Relaxed structures from a DFT study of the In vacancy at the P core of the 30° Shockley partial in InP (F-43m)

They can include metastable forms and reference structures, such as a clean host or a free molecule. Learned potentials proposed many of the starting structures, and made any amorphous part.

The defect in the dipole's cell (In287P288, charge -3), relaxed in r2SCAN:
575
Lattice="22.3452 -20.4671 0.9988 21.172 20.4671 -0.9253 0 0 16.707" pbc="T T T"
P 13.008 9.797 -0.417
In 27.544 7.226 -0.255
P 27.517 9.78 -0.253
In 15.434 10.627 -0.28
In 29.912 10.663 -0.333
P 15.472 13.194 -0.253
P 17.884 6.375 -0.235
P 25.139 6.375 -0.198
In 20.294 7.216 -0.197
P 20.283 9.777 -0.21
In 22.695 10.628 -0.202
P 22.708 13.186 -0.161
In 17.896 14.041 -0.172
In 25.117 14.045 -0.191
P 17.974 16.6 -0.076
P 25.154 16.596 -0.108
In 20.402 17.469 -0.053
In 15.698 0.363 0.02
In 22.917 0.411 0.023
P 18.279 -3.826 0.219
In 20.678 -2.981 0.174
In 27.991 -2.979 0.232
In 13.539 -2.847 0.337
P 32.977 -3.738 0.365
In 11.183 -6.504 0.507
In 32.95 -6.321 0.478
P 11.255 -4.01 0.544
P 13.368 -0.337 0.485
P 8.748 -7.27 0.632
In 6.383 -2.985 0.756
In 35.419 -2.928 0.848
P 6.429 -0.435 0.892
In 4.106 0.465 1.005
P 42.971 -0.439 1.103
In 40.578 0.423 1.169
P 4.421 3.005 1.244
P 35.622 -0.394 1.28
In 6.9 3.794 1.316
P 6.936 6.371 1.42
In 35.926 3.889 1.52
P 11.823 2.674 1.615
P 35.969 6.438 1.561
In 9.38 7.196 1.612
P 10.292 -0.464 1.697
P 33.52 3.128 1.689
P 14.225 6.334 1.74
In 31.143 7.294 1.705
P 31.13 9.835 1.736
In 11.796 10.668 1.656
In 14.124 3.727 1.789
P 28.759 6.387 1.827
In 16.631 7.197 1.838
P 16.649 9.77 1.816
In 26.314 10.639 1.841
P 19.162 2.968 1.943
In 28.818 3.828 1.886
P 21.516 6.372 1.897
In 23.924 7.222 1.89
P 23.905 9.78 1.882
In 19.064 10.622 1.877
P 19.096 13.185 1.918
P 26.322 13.192 1.88
In 21.512 14.043 1.937
P 31.263 -0.451 1.975
P 26.42 2.97 1.953
In 21.565 3.812 1.962
P 21.58 16.602 2.031
In 24 17.47 2.005
P 24.166 -0.441 2.107
In 19.284 0.413 2.135
In 26.563 0.415 2.068
P 16.901 -0.422 2.182
P 19.533 -17.483 2.3
In 21.945 -16.622 2.252
P 22.01 -14.062 2.337
In 24.432 -13.216 2.341
In 21.986 -6.389 2.342
P 21.92 -3.836 2.265
In 17.057 -2.962 2.312
In 24.329 -2.993 2.269
In 33.509 0.661 2.331
In 17.2 -13.188 2.401
P 24.447 -10.653 2.373
P 17.199 -10.637 2.432
In 19.607 -9.787 2.38
In 26.872 -9.812 2.415
P 19.577 -7.235 2.365
P 26.856 -7.249 2.384
P 14.675 -3.825 2.437
P 29.231 -3.836 2.354
In 31.651 -2.95 2.39
In 14.74 -6.356 2.46
In 29.278 -6.396 2.457
In 10.008 -2.902 2.489
P 31.727 -10.682 2.556
In 12.373 -9.799 2.574
P 12.355 -7.262 2.622
P 34.165 -7.216 2.594
In 7.553 -6.393 2.726
In 36.6 -6.402 2.823
P 7.614 -3.856 2.784
In 8.034 0.337 2.766
P 36.663 -3.839 2.918
In 39.112 -3.01 3.018
P 2.989 -0.438 3.106
P 39.374 -0.459 3.239
In 0.606 0.433 3.165
In 36.983 0.374 3.351
P 8.151 2.888 3.379
P 37.099 2.959 3.572
In 10.654 3.638 3.608
P 10.588 6.269 3.708
In 34.772 7.275 3.668
In 32.376 3.988 3.806
P 32.342 6.515 3.797
In 12.99 7.185 3.8
P 13.005 9.776 3.76
In 29.924 10.67 3.835
P 15.466 2.936 3.913
P 17.869 6.351 3.936
In 27.549 7.239 3.916
P 27.523 9.793 3.92
In 15.426 10.625 3.891
P 15.458 13.195 3.924
P 30.031 2.969 3.962
In 17.876 3.778 4.002
In 25.201 3.82 4.033
P 25.145 6.378 3.975
In 20.281 7.205 3.978
P 20.282 9.77 3.965
In 22.695 10.63 3.973
P 22.722 13.191 4.014
In 17.883 14.037 4.007
In 25.135 14.059 3.979
In 30.117 0.389 4.103
P 22.802 2.968 4.056
P 17.951 16.597 4.112
P 25.212 16.617 4.065
In 20.376 17.462 4.127
P 27.727 -0.45 4.194
P 13.043 -0.445 4.205
P 20.564 -0.438 4.202
In 15.457 0.362 4.192
In 22.951 0.415 4.184
P 23.139 -17.474 4.337
In 25.57 -16.621 4.339
In 20.697 -2.987 4.348
In 18.321 -16.628 4.397
P 25.637 -14.058 4.433
In 20.8 -13.209 4.431
P 23.204 -7.243 4.437
P 18.304 -3.838 4.386
P 25.559 -3.847 4.376
In 27.977 -2.994 4.416
P 18.389 -14.065 4.476
In 28.074 -13.224 4.494
P 28.095 -10.653 4.514
P 20.811 -10.649 4.466
In 15.997 -9.787 4.532
In 23.227 -9.801 4.457
P 15.966 -7.244 4.526
In 18.364 -6.383 4.457
In 25.624 -6.403 4.46
P 32.991 -3.728 4.54
In 13.48 -2.89 4.534
P 13.599 -10.654 4.628
In 30.525 -9.8 4.624
P 30.533 -7.221 4.564
In 11.113 -6.318 4.676
In 32.954 -6.315 4.654
P 11.062 -3.758 4.692
P 8.736 -7.254 4.803
In 6.468 -2.98 4.9
In 35.46 -2.971 5.018
P 6.773 -0.426 4.971
In 4.341 0.423 5.131
In 33.594 0.653 5.13
P 42.889 -0.444 5.292
In 40.502 0.427 5.373
P 4.46 2.982 5.411
In 6.921 3.793 5.439
P 35.841 -0.471 5.484
P 6.941 6.367 5.58
In 35.952 3.897 5.679
P 35.976 6.444 5.744
In 9.384 7.179 5.757
In 11.796 10.662 5.826
P 11.833 2.838 5.888
P 33.564 3.104 5.863
P 14.22 6.342 5.923
In 31.136 7.302 5.903
P 31.126 9.841 5.916
In 14.241 3.757 5.986
In 28.806 3.833 6.028
P 28.753 6.391 5.999
In 16.638 7.196 6.009
P 16.646 9.767 5.988
In 19.065 10.618 6.049
In 26.309 10.626 6.017
P 19.163 2.967 6.104
P 26.41 2.971 6.125
In 21.569 3.81 6.131
P 21.516 6.369 6.07
In 23.924 7.217 6.062
P 23.901 9.774 6.058
P 19.098 13.181 6.089
P 26.305 13.177 6.062
In 21.514 14.043 6.106
P 16.922 -0.433 6.238
P 31.467 -0.381 6.178
P 21.586 16.602 6.194
In 24.003 17.481 6.157
P 24.14 -0.445 6.296
In 19.31 0.412 6.255
In 26.527 0.416 6.267
In 21.931 -16.619 6.429
P 21.918 -3.838 6.45
In 24.326 -2.995 6.45
P 19.516 -17.481 6.477
P 22.004 -14.059 6.514
In 24.424 -13.204 6.516
P 24.447 -10.644 6.548
P 19.576 -7.237 6.548
In 21.985 -6.391 6.523
P 29.257 -3.814 6.527
In 17.081 -2.972 6.463
In 12.208 0.311 6.478
In 17.207 -13.185 6.578
P 17.2 -10.634 6.618
In 19.608 -9.789 6.561
In 26.873 -9.803 6.592
P 26.865 -7.238 6.56
In 14.755 -6.407 6.622
In 29.289 -6.379 6.632
P 14.708 -3.872 6.564
In 31.68 -2.907 6.566
P 31.73 -10.697 6.726
In 12.373 -9.812 6.708
P 12.354 -7.273 6.703
P 34.161 -7.222 6.77
In 7.537 -6.436 6.909
In 9.953 -3.087 6.915
In 36.596 -6.408 7.012
P 7.542 -3.897 7.004
P 36.65 -3.847 7.125
In 39.091 -2.997 7.206
P 3.021 -0.424 7.184
In 7.72 0.418 7.218
In 0.628 0.433 7.278
P 39.314 -0.443 7.462
In 36.923 0.452 7.605
P 8.1 2.951 7.575
P 9.979 -0.62 7.753
P 37.1 3.008 7.763
In 34.76 7.288 7.845
In 10.589 3.704 7.903
P 10.576 6.302 7.89
P 13.004 9.781 7.937
In 32.362 3.906 7.953
P 32.351 6.458 7.963
In 12.994 7.196 7.989
In 29.909 10.652 8.017
P 15.539 2.962 8.117
P 29.995 3.003 8.126
P 17.885 6.379 8.114
In 27.543 7.222 8.097
P 20.282 9.778 8.142
P 27.513 9.776 8.099
In 15.431 10.62 8.069
In 22.695 10.627 8.149
P 15.468 13.187 8.1
In 30.172 0.455 8.207
P 22.798 2.966 8.233
In 17.943 3.819 8.181
In 25.202 3.816 8.212
P 25.137 6.373 8.154
In 20.299 7.218 8.154
P 22.704 13.184 8.192
In 17.893 14.037 8.179
In 25.113 14.041 8.159
P 25.142 16.594 8.244
P 27.779 -0.432 8.339
P 17.972 16.598 8.276
In 20.4 17.468 8.299
P 20.518 -0.432 8.383
In 15.852 0.42 8.373
In 22.918 0.41 8.369
P 23.145 -17.476 8.502
In 25.577 -16.622 8.493
In 20.689 -2.982 8.526
P 13.518 -0.481 8.54
In 18.332 -16.618 8.584
P 25.637 -14.06 8.598
In 20.803 -13.206 8.611
P 20.817 -10.648 8.643
In 23.231 -9.798 8.635
P 23.212 -7.24 8.613
In 18.355 -6.382 8.635
In 25.63 -6.395 8.635
P 18.289 -3.831 8.566
P 25.573 -3.837 8.55
In 27.99 -2.977 8.584
P 18.393 -14.058 8.657
In 28.074 -13.233 8.658
P 28.093 -10.661 8.687
In 15.984 -9.79 8.716
P 15.952 -7.241 8.719
P 30.529 -7.23 8.739
P 32.976 -3.741 8.718
In 13.563 -3.027 8.673
P 13.572 -10.627 8.807
In 30.524 -9.811 8.793
In 11.185 -6.553 8.848
In 32.95 -6.325 8.83
P 11.233 -4.045 8.865
P 8.742 -7.279 8.981
In 6.367 -3.001 9.096
In 35.419 -2.929 9.201
P 6.412 -0.441 9.226
In 4.081 0.464 9.347
P 42.971 -0.44 9.454
In 40.577 0.422 9.522
P 35.621 -0.395 9.634
P 4.417 3.002 9.598
In 6.884 3.819 9.654
P 6.926 6.384 9.769
In 35.926 3.889 9.874
P 35.968 6.439 9.917
P 9.989 -0.64 9.999
P 33.52 3.128 10.043
In 9.372 7.188 9.954
In 11.796 10.664 10.007
P 11.885 2.916 10.071
P 14.238 6.373 10.104
In 31.143 7.293 10.059
P 31.131 9.836 10.089
In 14.297 3.804 10.181
In 28.818 3.828 10.239
P 28.759 6.388 10.18
In 16.658 7.215 10.195
In 23.928 7.222 10.244
P 16.652 9.78 10.17
P 23.904 9.78 10.236
In 19.07 10.626 10.23
In 26.313 10.632 10.195
P 26.312 13.186 10.234
P 31.262 -0.451 10.328
P 19.174 2.973 10.296
P 26.42 2.971 10.305
In 21.58 3.816 10.314
P 21.519 6.375 10.251
P 19.096 13.188 10.272
In 21.512 14.044 10.291
In 26.564 0.416 10.42
P 21.577 16.603 10.385
In 23.994 17.471 10.36
P 16.943 -0.425 10.54
P 24.166 -0.44 10.457
In 12.257 0.408 10.546
In 19.334 0.42 10.487
In 21.943 -16.622 10.603
P 21.924 -3.836 10.619
In 24.334 -2.992 10.622
P 19.532 -17.484 10.653
P 22.008 -14.062 10.69
In 24.428 -13.214 10.692
P 24.445 -10.652 10.725
In 19.608 -9.791 10.734
P 19.58 -7.238 10.718
P 26.855 -7.247 10.735
In 21.989 -6.39 10.696
P 29.229 -3.834 10.705
In 17.094 -2.976 10.663
In 31.651 -2.95 10.742
In 33.508 0.661 10.685
In 17.201 -13.19 10.757
P 17.2 -10.639 10.792
In 26.868 -9.809 10.765
In 14.752 -6.39 10.822
In 29.276 -6.393 10.805
P 14.705 -3.841 10.799
P 31.727 -10.691 10.904
In 12.376 -9.806 10.929
P 34.164 -7.22 10.947
In 9.983 -3.095 10.855
P 12.356 -7.263 10.978
In 7.544 -6.425 11.079
P 7.57 -3.88 11.14
In 36.6 -6.404 11.176
In 7.844 0.424 11.166
P 36.662 -3.841 11.271
In 39.112 -3.011 11.371
P 2.988 -0.436 11.459
In 0.602 0.433 11.517
P 39.374 -0.46 11.592
In 36.983 0.374 11.704
P 8.144 2.931 11.733
P 37.099 2.959 11.926
In 34.773 7.277 12.023
In 10.619 3.704 12.128
P 10.582 6.304 12.069
P 13.005 9.784 12.116
In 32.376 3.99 12.159
P 32.343 6.517 12.151
In 12.999 7.2 12.18
In 15.429 10.629 12.25
In 29.929 10.671 12.191
P 15.516 2.966 12.315
P 30.031 2.97 12.315
P 17.882 6.37 12.297
P 25.148 6.381 12.33
In 20.296 7.216 12.335
In 27.552 7.242 12.271
P 20.287 9.778 12.319
P 27.526 9.796 12.275
In 22.7 10.634 12.328
P 15.458 13.198 12.278
In 25.136 14.058 12.339
P 22.807 2.971 12.412
In 17.934 3.804 12.374
In 25.206 3.823 12.387
P 22.722 13.194 12.368
In 17.884 14.039 12.363
P 25.207 16.618 12.42
P 27.726 -0.449 12.547
In 22.962 0.417 12.54
In 30.117 0.39 12.456
P 17.951 16.598 12.467
In 20.376 17.463 12.483
P 20.574 -0.436 12.566
In 15.641 0.413 12.597
P 23.136 -17.474 12.69
In 25.564 -16.617 12.693
P 18.314 -3.841 12.745
P 25.56 -3.845 12.731
In 20.709 -2.987 12.704
In 18.321 -16.629 12.751
P 18.39 -14.066 12.831
P 25.631 -14.056 12.785
In 20.8 -13.209 12.785
In 28.062 -13.215 12.849
P 20.813 -10.649 12.821
In 23.228 -9.801 12.812
P 23.206 -7.243 12.792
In 18.371 -6.389 12.811
In 25.625 -6.403 12.815
In 27.978 -2.992 12.769
P 13.207 -0.403 12.794
P 28.092 -10.646 12.864
In 15.999 -9.785 12.892
P 15.969 -7.239 12.897
P 30.531 -7.214 12.912
P 32.991 -3.726 12.892
In 13.481 -2.948 12.873
P 13.6 -10.65 12.987
In 30.52 -9.791 12.967
In 11.123 -6.329 13.045
In 32.954 -6.312 13.005
P 11.062 -3.751 13.074
P 8.74 -7.249 13.16
In 6.461 -2.988 13.278
In 35.46 -2.97 13.371
P 6.758 -0.431 13.367
In 4.321 0.425 13.498
In 33.593 0.654 13.484
P 42.891 -0.443 13.648
In 40.502 0.426 13.726
P 35.841 -0.47 13.837
P 4.453 2.985 13.763
In 6.905 3.806 13.832
P 6.935 6.381 13.929
In 35.952 3.897 14.032
P 35.977 6.445 14.098
In 9.367 7.222 14.118
P 33.564 3.105 14.216
In 11.797 10.674 14.184
P 11.827 2.879 14.3
P 14.223 6.353 14.289
In 31.137 7.307 14.258
P 16.649 9.773 14.344
P 31.128 9.847 14.273
In 14.249 3.77 14.391
In 28.807 3.835 14.382
P 21.521 6.374 14.428
P 28.755 6.394 14.354
In 16.643 7.203 14.375
In 23.929 7.221 14.418
P 23.904 9.777 14.413
In 19.068 10.622 14.406
In 26.312 10.629 14.373
P 19.1 13.184 14.444
P 26.308 13.18 14.418
P 31.467 -0.38 14.531
P 19.177 2.974 14.478
P 26.412 2.972 14.481
In 21.581 3.815 14.493
In 21.517 14.045 14.462
P 21.588 16.604 14.549
In 24.006 17.482 14.52
P 16.951 -0.436 14.645
In 19.332 0.42 14.628
In 26.528 0.417 14.623
P 24.141 -0.444 14.655
P 19.516 -17.481 14.83
In 21.93 -16.618 14.784
P 21.919 -3.837 14.809
In 17.077 -2.981 14.816
In 24.328 -2.994 14.806
P 22.004 -14.058 14.868
In 17.208 -13.184 14.933
In 24.424 -13.203 14.874
P 24.448 -10.643 14.902
In 19.609 -9.787 14.916
In 26.875 -9.802 14.949
P 19.577 -7.235 14.906
P 26.866 -7.238 14.914
In 21.987 -6.391 14.878
P 14.688 -3.827 14.944
P 29.257 -3.813 14.88
In 31.68 -2.906 14.919
P 17.202 -10.633 14.975
In 14.749 -6.368 14.984
In 29.29 -6.378 14.985
P 31.724 -10.666 15.071
In 12.374 -9.801 15.067
P 12.357 -7.261 15.074
P 34.162 -7.213 15.123
In 12.165 0.406 15.101
In 7.541 -6.431 15.272
In 9.955 -3.052 15.329
In 36.598 -6.404 15.367
P 7.551 -3.895 15.365
P 36.651 -3.843 15.479
In 39.093 -2.995 15.561
P 3.021 -0.424 15.552
In 0.629 0.434 15.635
In 7.737 0.451 15.61
P 39.316 -0.442 15.816
P 8.125 2.984 15.925
In 36.924 0.453 15.958
P 37.101 3.009 16.116
P 9.957 -0.61 16.171
P 10.565 6.369 16.225
In 34.76 7.29 16.198
In 32.362 3.907 16.307
P 32.351 6.459 16.317
In 10.625 3.785 16.371
In 12.993 7.213 16.36
P 15.527 2.944 16.486
P 29.996 3.003 16.481
In 17.912 3.809 16.545
In 30.172 0.455 16.562
P 22.801 2.967 16.594
In 25.204 3.818 16.569
P 27.78 -0.433 16.694
P 20.518 -0.43 16.754
P 23.144 -17.474 16.855
In 18.333 -16.618 16.937
In 25.576 -16.621 16.856
P 25.573 -3.838 16.906
P 18.395 -14.059 17.01
P 25.64 -14.059 16.952
In 20.804 -13.205 16.966
In 28.08 -13.236 17.026
P 28.096 -10.662 17.043
P 20.819 -10.647 16.998
In 23.234 -9.798 16.991
P 23.213 -7.24 16.969
In 18.35 -6.375 16.99
In 25.631 -6.396 16.99
In 15.981 -9.778 17.066
P 15.947 -7.23 17.07
P 30.529 -7.224 17.094
P 13.573 -10.625 17.161
In 30.523 -9.804 17.153
